Simulation summary

When a neutral S self-interstitial in CuNb2CS2 (space group P3m1, No. 156) (relative to the pure elements, supercell of 24 atoms) is calculated with HSE (remark: doubtful: it includes the strain energy of another functional's geometry), the defect formation enthalpy ΔHf is 2.86 eV.

We ran PET-OMat-S (machine-learned potential) on a neutral Co-site vacancy (next to 6 Co, 2 V and 4 Zn) in Zn2Co5V (space group I4/mmm, No. 139) (relative to the pure elements, supercell of 32 atoms) and found that its defect formation enthalpy ΔHf is 1.31 eV.

We ran PET-OMat-S+D3(BJ) (machine-learned potential) on a neutral Ga vacancy (site 1 of 2) in Ga2Al3N5 (space group R3m) (40-atom cell, from the pure elements) and found that its defect formation enthalpy ΔHf is 7.40 eV.

When a neutral Al-site vacancy in Al3Cu2NiY3 (space group P31m, No. 157) (relative to the pure elements, supercell of 27 atoms) is calculated with GGA-PBEsol, the defect formation enthalpy ΔHf is 2.31 eV.

We ran r²SCAN on neutral Sb on the Zn site in ZnK2Cs2Sb2 (space group R-3m, No. 166) (relative to the pure elements, supercell of 28 atoms) and found that its defect formation enthalpy ΔHf is 0.46 eV.

When a neutral Pb self-interstitial in Sn3PbS4 (space group Pm, No. 6) (relative to the pure elements, supercell of 32 atoms) is calculated with rVV10, the defect formation enthalpy ΔHf is 2.78 eV.

When a neutral Sn interstitial in LaSnBi2 (space group P4/mmm) (32-atom cell, from the pure elements) is calculated with r2SCAN+SOC (remark: doubtful: the cell, or its vacuum, may be too small for this result), the defect formation enthalpy ΔHf is 1.76 eV.

When a neutral Pd-site vacancy in PdGeTe (space group P213, No. 198) (relative to the pure elements, supercell of 24 atoms) is calculated with MS-PBEl (remark: doubtful: it includes the strain energy of another functional's geometry), the defect formation enthalpy ΔHf is 2.22 eV.

We ran mBEEF on neutral Pd on the Ir site in Pd3Pt4Ir (space group C2/m, No. 12) (relative to the pure elements, supercell of 32 atoms) (remark: doubtful: it includes the strain energy of another functional's geometry) and found that its defect formation enthalpy ΔHf is -0.50 eV.

We ran rev-vdW-DF2 on neutral Li at an interstitial site in Sn4Ge3 (space group P1, No. 1) (in the germanium-rich limit, using a cell of 28 atoms) and found that its defect formation enthalpy ΔHf is -0.36 eV.

When a neutral Zn vacancy (site 1 of 2) in SnZnO2 (space group P-1) (32-atom cell, from the pure elements) is calculated with BEEF-vdW (remark: doubtful: it includes the strain energy of another functional's geometry), the defect formation enthalpy ΔHf is 2.08 eV.

We ran GGA-PBEsol on neutral Ti on the Al site (site 2 of 2) in TiAl4GeO10 (space group Amm2, No. 38) (relative to the pure elements, supercell of 48 atoms) and found that its defect formation enthalpy ΔHf is 0.67 eV.

We ran HSE06+D3(BJ) on neutral H at an interstitial site in Sb6Se4Te5 (space group P-1, No. 2) (relative to the pure elements, supercell of 30 atoms) (remark: doubtful: it includes the strain energy of another functional's geometry) and found that its defect formation enthalpy ΔHf is 0.92 eV.

We ran r²SCAN on a neutral Fe-site vacancy (site 1 of 2) in Ga5Co8Fe3 (space group R-3m, No. 166) (relative to the pure elements, supercell of 48 atoms) and found that its defect formation enthalpy ΔHf is 3.16 eV.

When a neutral Au-site vacancy in AuYO2 (space group R-3m, No. 166) (relative to the pure elements, supercell of 28 atoms) is calculated with r²SCAN, the defect formation enthalpy ΔHf is 1.55 eV.

When neutral H at an interstitial site in Al2Ga5InN8 (space group C222, No. 21) (relative to the pure elements, supercell of 32 atoms) is calculated with GGA-PBEsol, the defect formation enthalpy ΔHf is 2.49 eV.

When neutral Mg on the Cd site (site 2 of 2) in ZnCdMg2O4 (space group Pm, No. 6) (relative to the pure elements, supercell of 32 atoms) is calculated with GGA-PBEsol, the defect formation enthalpy ΔHf is -3.41 eV.

We ran PET-OMAD-S (machine-learned potential) on a neutral Y-site vacancy (next to 3 As, 2 P and 1 S) in Y8As4P3S (space group R-3m, No. 166) (relative to the pure elements, supercell of 32 atoms) and found that its defect formation enthalpy ΔHf is 5.35 eV.

When neutral Pt on the Co site (next to 2 Co, 6 Ni and 4 Pt) in Ni3Pt2Co3 (space group P-4m2, No. 115) (relative to the pure elements, supercell of 32 atoms) is calculated with GGA-PBEsol, the defect formation enthalpy ΔHf is 0.00 eV.

When a neutral Ge vacancy in BaPd2Ge (space group P63/mmc) (32-atom cell, from the pure elements) is calculated with DFT-LDA (remark: doubtful: it includes the strain energy of another functional's geometry), the defect formation enthalpy ΔHf is 2.79 eV.

When a neutral Sn-site vacancy in SnGaPt4 (space group P4/mmm, No. 123) (relative to the pure elements, supercell of 24 atoms) is calculated with MACE-MPA-0 (machine-learned potential), the defect formation enthalpy ΔHf is 3.52 eV.

When neutral O at an interstitial site in GaInTi2 (space group P4/mmm, No. 123) (relative to the pure elements, supercell of 32 atoms) is calculated with r²SCAN, the defect formation enthalpy ΔHf is -3.10 eV.

We ran GGA-PBEsol on neutral H at an interstitial site in AlLa3O (space group Pm-3m, No. 221) (relative to the pure elements, supercell of 40 atoms) and found that its defect formation enthalpy ΔHf is -0.39 eV.

When a neutral Mn-site vacancy in MnYGe (space group Pnma, No. 62) (relative to the pure elements, supercell of 24 atoms) is calculated with PET-OMat-S (machine-learned potential), the defect formation enthalpy ΔHf is 0.65 eV.

We ran DFT-LDA on neutral Zr on the Y site (site 2 of 3) in ZrY5Sb6 (space group C2/m, No. 12) (relative to the pure elements, supercell of 36 atoms) (remark: doubtful: it includes the strain energy of another functional's geometry) and found that its defect formation enthalpy ΔHf is 1.66 eV.

We ran GGA-PBEsol on a neutral Si-site vacancy in Al2CaSi2 (space group P63/mmc, No. 194) (relative to the pure elements, supercell of 30 atoms) and found that its defect formation enthalpy ΔHf is 1.55 eV.

When neutral Sb on the Mg site in MgCaSb2 (space group Pmmn, No. 59) (relative to the pure elements, supercell of 32 atoms) is calculated with vdW-DF3-opt2 (remark: doubtful: it includes the strain energy of another functional's geometry), the defect formation enthalpy ΔHf is 2.05 eV.

When a neutral S-site vacancy (site 9 of 10) in Nb2ZrHf2S10 (space group P3m1, No. 156) (relative to the pure elements, supercell of 45 atoms) is calculated with rVV10, the defect formation enthalpy ΔHf is 1.97 eV.

We ran HSE on a neutral C-site vacancy (next to 2 Hf and 4 Nb) in Nb5HfC4 (space group P-1, No. 2) (relative to the pure elements, supercell of 30 atoms) (remark: doubtful: it includes the strain energy of another functional's geometry) and found that its defect formation enthalpy ΔHf is 1.93 eV.

We ran revTPSS on a neutral S self-interstitial in Zn4Hg2S3Se3 (space group P1, No. 1) (relative to the pure elements, supercell of 24 atoms) (remark: doubtful: it includes the strain energy of another functional's geometry) and found that its defect formation enthalpy ΔHf is 1.50 eV.

We ran PBEsol+D3(BJ) on a neutral Ga-on-As antisite (site 3 of 3) in GaAl5P3As3 (space group Pm) (24-atom cell, from the pure elements) (remark: doubtful: it includes the strain energy of another functional's geometry) and found that its defect formation enthalpy ΔHf is 2.85 eV.

When a neutral Ga-site vacancy (site 6 of 6) in AlGa6AsSb6 (space group R3m, No. 160) (relative to the pure elements, supercell of 42 atoms) is calculated with MACE-MPA-0 (machine-learned potential), the defect formation enthalpy ΔHf is 1.66 eV.